DFT results

amorphous In-Zn mixed oxide with a molar In-to-Zn ratio of 1:5, Zn atom (bonded to 5 O; 3.69 Å from the defect) at an O vacancy (charge 0; the missing O was bonded to 2 In and 2 Zn; nearest metals In at 1.5 Å, Zn at 2.0 Å, In at 2.5 Å, Zn at 2.5 Å and Zn at 3.3 Å)
functional: LAK on r²SCAN geometries
remark: such values missed their lab check; a learned potential made the glass; includes a lasting rearrangement of the glass
nuclear quadrupole coupling constant C_Q of ⁶⁷Zn: -22.7 MHz

initially bare Si0.5Ge0.5(100)-p(2×2) with buckled dimers after adsorption of 9.8 Cl per nm², periodic surface cell, 1.23 nm² in area
functional: r²SCAN+rVV10
remark: a rebuilt layer, which a real surface needn't reach; one random arrangement of the alloy
mean net atomic charge (Bader) of added Cl with 1 Si neighbours: -0.76 e
mean Cl-Si bond length for added Cl bonded to 1 Si: 2.057 Å

Si(110), with one F on each top Si atom, etch step (*Si)(*SiF)2SiF + HCl(g) → (*Si)(*SiF)SiClF + *SiHF (HCl breaking the Si-Si chain bond), 1.25 nm² cell
functional: r²SCAN+rVV10
Si-Cl distance at the transition state (a bond that the reaction forms): 2.42 Å
Si-H distance at the transition state (a bond that the reaction forms): 1.74 Å
chlorine–hydrogen separation in the transition state for the bond that breaks: 1.74 Å
scissile Si–Si bond length in the transition-state geometry: 2.68 Å
TS imag. freq. (lower limit): 667 cm^-1

gallium nitride, Mn-Li pair (Mn_Ga–Li_i), charge +1, spin 2, about C1 symmetry, nucleus: N with 1 Li at 1.93 Å, 3 Ga at 1.95 to 1.99 Å and 1 Mn at 2.13 Å, 2.13 Å from the atom with the most spin
functional: hybrid DFT (HSE06)
isotropic hyperfine parameter A_iso of ¹⁴N: 5.19 MHz
dipolar hyperfine coupling T of ¹⁴N (A∥ = A_iso + 2T): 0.65 MHz
¹⁴N nuclear quadrupole coupling constant: -0.90 MHz
electric field gradient asymmetry parameter: 0.49
spin density integrated over the atom's Voronoi cell: 0.060 electrons
spin-up minus spin-down s occupation in the atom's PAW sphere: 0.007 electrons

reaction Ti(CH3)2Cp2* → Ti(CH3)2(Cp)* + (Cp)* on Si-terminated C54-TiSi2(111) precovered with 7.7 CH3 per nm², slab area 1.82 × 10⁻¹⁴ cm² per cell
functional: rev-vdW-DF2
remark: this method missed its lab check on clean surfaces' barriers; the surface itself rearranges; only an estimate, as no saddle converged; it binds differently on the clean surface
ΔΔE_TS (covered − clean, each vs. gas phase): 1.78 eV

SiO2 on the polar faces of GaN, Ga atom (bonded to 3 N at 1.87 to 1.89 Å; 6.6 Å from the defect's centre; 1.0 Å into the GaN from the interface at the Ga face (0001) of GaN) at an O vacancy with added H (charge +3; 1.6 Å into the amorphous SiO2 from the interface at the Ga face (0001) of GaN) in a stack
functional: hybrid DFT (HSE06)
remark: one small model of the interface; atoms move off their sites; the passivant doesn't stay bonded at the defect
IAO partial charge on Ga in the ground state: 0.97 e

AlN (hexagonal, P63mc) with 2.78% Bi occupancy on the N site (1.3×10²¹ cm⁻³), neutral dopants arranged periodically, fixed undoped r2SCAN cell, without spin-orbit interaction
functional: DFT (r2SCAN)
remark: not checked against measurements
energy shift on doping of the lowest component of the split conduction band minimum: -0.112 eV
spectral weight of the lowest sublevel of the split CBM: 84 %
shift with doping of the next-to-lowest level of the split conduction band minimum (CBM): 1.325 eV
spectral weight (split conduction band edge, 2nd-lowest level): 7 %

vanadium aluminum carbide (P6_3/mmc), W at an interstitial site
functional: DFT (r2SCAN)
remark: not checked against measurements; it pushes an atom of Al off its site
W defect formation energy (reference: elemental bulk W): 4.77 eV

the reaction HI* → H* + I* on Ru(0001) precovered with 9.8 CO per nm², 1.02 nm² cell
functional: optB88-vdW//rev-vdW-DF2
remark: the same calculation in rev-vdW-DF2 missed its lab check on clean surfaces' barriers; any barrier to entering the layer is left out; the saddle is mainly another motion than the bond's breaking
transition-state energy relative to the gas-phase reactant: -0.53 eV

H_i defect in amorphous In-Ga-Zn oxide, cation ratio In:Ga:Zn = 1:2:1, simulation cell of 171 atoms, sample ID 8
functional: HSE06 (relaxed in HSE06)
remark: a learned potential made the glass; the activation energy is too high, to judge by measurements
percolation threshold energy for long-range hopping above the most stable site, charge state +1: 1.49 eV

C-substituted GaSb (F-43m, 3.12% C occupancy on the Sb site, 5.5×10²⁰ cm⁻³), without spin-orbit coupling, r2SCAN+rVV10 cell size and shape kept as before doping, periodically spaced neutral dopants
functional: LAK on r²SCAN geometries
remark: not checked against measurements
ΔE_VBM (doped minus undoped, host cores aligned): 0.014 eV
unfolded spectral weight of the valence band maximum: 96 %
carbon character of the valence band edge: 1.1 %

RuAl(110) slab with one H atom substituted at the Al site 2.1 Å below its Al/Ru-terminated surface, H at the side of the vacancy, vacancy formation included
functional: r²SCAN+rVV10 on rescaled rev-vdW-DF2 geometries
remark: the same calculation in rev-vdW-DF2 missed its lab check on pure metals; the slab may have a lower magnetic state; metastable, as a structure with a displaced host atom lies over 1 eV lower
defect formation energy of substitutional H at Al site, referenced to gaseous ½ H2 and elemental solid Al: 3.82 eV
energy of segregation from the corresponding site 4.2 Å deep to this site (negative if favorable): -0.35 eV

the aqueous cleavage of the Si-H bond of Si(SiH3)(OH)2-H (a cluster model of silicon) by water (helped by H3PO4), 3 further explicit waters, etchant at 1 mol/L, associative path
functional: B3LYP-D4/C-PCM
remark: this method missed its lab check
rise in G at 25 °C evaluated between the same two points as the ωB97M-V barrier: 97.6 kJ mol⁻¹

low quartz (silica), Hf-Cu pair (Hf_Si–Cu_i), charge 0, spin 1/2, about C1 symmetry, nucleus: O with 2 Si at 1.63 to 1.64 Å and 1 Cu at 2.14 Å, 2.14 Å from the atom with the most spin
functional: hybrid DFT (HSE06)
remark: this charge is never the stable one
¹⁷O Fermi contact term: -27.5 MHz
¹⁷O anisotropic HFCC A_aniso (A∥ = A_iso + 2A_aniso): -2.23 MHz
quadrupolar coupling constant χ of oxygen-17: -5.19 MHz
electric field gradient asymmetry parameter: 0.62
spin density integrated over the atom's Voronoi cell: 0.019 electrons
spin-up minus spin-down s occupation in the atom's PAW sphere: 0.003 electrons

the reaction AlH2(Me-amd)* → AlH2* + Me-amd* on Al/Cu-terminated θ-CuAl2(101), Me-amd: N,N'-dimethylacetamidinate
functional: optB88-vdW//rev-vdW-DF2
remark: the same calculation in rev-vdW-DF2 missed its lab check
energy barrier for the surface reaction from the adsorbed initial state: 0.37 eV
transition-state energy relative to the gas-phase reactant: -1.25 eV

interstitially incorporated W in amorphous Si4O5N2, charge state q = 0, lowest-energy site per supercell, averaged over supercells
functional: PBEsol on r²SCAN geometries
remark: not checked against measurements; a learned potential made the glass
solution energy with respect to elemental bulk W: 4.67 eV
solution energy relative to a free tungsten atom: -4.47 eV